First-principles data

r2SCAN with HSE06 band edges gives potassium incorporated on the barium sublattice in barium titanate (C2221, orthorhombic) (site 8c at 0.01 0.33 0.1, in the growth that favours it most) a charge-state +1 formation energy (E_F at the VB maximum) of 0.36 eV and a charge-state -1 formation energy (E_F at the VB maximum) of 1.87 eV.
r2SCAN+rVV10 with HSE06 band edges predicts that a selenium-site vacancy in Ag2CdSiSe3S (Cm, monoclinic) (site 2a at 0.67 0 0.24, in the growth that favours it most) has a charge-state +2 formation energy (E_F at the VB maximum) of 1.33 eV, a charge-state +1 formation energy (E_F at the VB maximum) of 1.85 eV, a charge-state 0 formation energy (E_F at the VB maximum) of 1.73 eV, a charge-state -1 formation energy (E_F at the VB maximum) of 2.88 eV and a charge-state -2 formation energy (E_F at the VB maximum) of 4.33 eV.